{"compound": "CH3C(CH)NC(CH2)NC(CH2)CH2* → CH3C(C)NC(CH2)NC(CH2)CH2* + H* on η2-CuAl(001) (Al/Cu-terminated, axis convention b < c < a)", "method": "r²SCAN+rVV10//rev-vdW-DF2", "remark": "the same calculation in rev-vdW-DF2 missed its lab check", "activation energy from the adsorbed reactant [eV]": 1.45}
{"compound": "elementary step Ir(hfac)(CO)2* → Ir(CF3C(O)CC(CF3)O)(CO)2* + H* on C2H5-precovered Ir(111) (4.3 C2H5/nm²)", "system": "1.61 nm² cell, hfac: hexafluoroacetylacetonate", "method": "r²SCAN+rVV10//rev-vdW-DF2", "remark": "the same calculation in rev-vdW-DF2 missed its lab check on clean surfaces' barriers; the barrier may be too high, as the path starts above the reactants' lowest state", "activation energy from the adsorbed reactant [eV]": 1.43, "difference in gas-referenced transition-state energy between the covered and clean surfaces (covered − clean) [eV]": 1.54}
{"compound": "the reaction RuF5* → RuF4* + F* on Al-terminated RuAl(100) precovered with 2.8 CH3CH(CH2)CH3 per nm²", "system": "1.07 nm² cell", "method": "RPBE//rev-vdW-DF2", "remark": "it may split as it lands", "activation energy from the adsorbed reactant [eV]": 0.76}
{"compound": "H transfer to the surface, Mo((CH3)3CN)2(N(CH3)2)2* → Mo((CH3)3CN)2(CH3NCH2)(N(CH3)2)* + H*, on the (110) surface of molybdenum carrying 4.6 preadsorbed CO per nm²", "system": "1.75 nm² of surface per periodic cell", "method": "optB88-vdW//rev-vdW-DF2", "remark": "the same calculation in rev-vdW-DF2 missed its lab check on clean surfaces' barriers", "activation energy from the adsorbed reactant [eV]": 0.51, "difference in gas-referenced transition-state energy between the covered and clean surfaces (covered − clean) [eV]": -0.30}
{"compound": "RuH2(PF3)4* dissociation to RuH(PF3)4* + H* on O/Ru(0001) with 7.5 O atoms/nm²", "system": "1.59 nm² of surface per periodic cell", "method": "r²SCAN+rVV10//rev-vdW-DF2", "remark": "the same calculation in rev-vdW-DF2 missed its lab check on clean surfaces' barriers; an adsorbed state may be short-lived; it may split as it lands", "activation energy from the adsorbed reactant [eV]": 0.55}
{"compound": "reaction Hf(NH3)CpCl2* → Hf(NH2)CpCl2* + H* on Hf/N-terminated HfN(100)", "method": "optB88-vdW//rev-vdW-DF2", "remark": "the same calculation in rev-vdW-DF2 missed its lab check; the barrier may be too low, as DFT didn't follow the whole path", "activation energy from the adsorbed reactant [eV]": 0.65}
{"compound": "reaction AlH3(N(CH3)3)* → AlH3* + N(CH3)3* on Al-terminated γ-TiAl(110) precovered with 8.8 CH3 per nm²", "system": "1.37 nm² of surface per periodic cell", "method": "r²SCAN+rVV10//rev-vdW-DF2", "remark": "the same calculation in rev-vdW-DF2 missed its lab check on clean surfaces' barriers; the surface itself rearranges; the layer rearranges into a lower form than its reference; it may split as it lands; counts from the reactant's rearranged layer; the search may have missed a lower arrangement of the layer; may include a further rebuilding of the surface; the layer is metastable; only an estimate, as no saddle converged; the slab's lower magnetic state isn't used", "activation energy from the adsorbed reactant [eV]": 0.80}
{"compound": "SiH3N(CH3)2* → N(CH3)2* + SiH3* on Si/CoSi2(111) (Si-terminated substrate, 16.1 added Si/nm²)", "system": "1.12 nm² of surface per periodic cell", "method": "optB88-vdW//rev-vdW-DF2", "remark": "the same calculation in rev-vdW-DF2 missed its lab check on clean surfaces' barriers", "activation energy from the adsorbed reactant [eV]": 0.43, "E_TS relative to the gas-phase reactant [eV]": -0.39}
{"compound": "CO loss from Rh(CH2CHCH2)(CO)2* to give Rh(CH2CHCH2)(CO)* and CO* on Rh(211) with a pre-existing adlayer of 7.5 CO per nm²", "system": "1.07 nm² of surface per periodic cell", "method": "rev-vdW-DF2", "remark": "this method missed its lab check on clean surfaces' barriers; the layer rearranges into a higher form than its reference, and a lower one may exist", "activation energy from the adsorbed reactant [eV]": 0.50}
{"compound": "cleavage of CH3CHCH2* into CH3CHCH* and H* on the Al/Cu-terminated (101) surface of θ-phase CuAl2", "method": "RPBE//rev-vdW-DF2", "remark": "the reactant is unbound in this method, so this means little", "activation energy from the adsorbed reactant [eV]": 1.04}
{"compound": "the reaction Ni(EtCp)2* → Ni(cyclo[C(CHCH3)CHCHCHCH])(EtCp)* + H* on Ni/Si-terminated NiSi(111) precovered with 2.6 Si per nm²", "system": "1.54 nm² cell", "method": "r²SCAN+rVV10//rev-vdW-DF2", "remark": "the same calculation in rev-vdW-DF2 missed its lab check on clean surfaces' barriers", "activation energy from the adsorbed reactant [eV]": 1.15, "E_TS relative to the gas-phase reactant [eV]": -0.61}
{"compound": "reaction Ni(dmap)2* → Ni(dmap)* + dmap* on Al/Ni-terminated NiAl(110) precovered with 21.9 Ni per nm²", "system": "1.64 nm² cell, dmap: 1-dimethylamino-2-propoxide", "method": "rev-vdW-DF2", "remark": "this method missed its lab check on clean surfaces' barriers; the program warned about an electronic state; DFT didn't follow the whole path", "activation energy from the adsorbed reactant [eV]": 0.32, "E_TS relative to the gas-phase reactant [eV]": -2.45}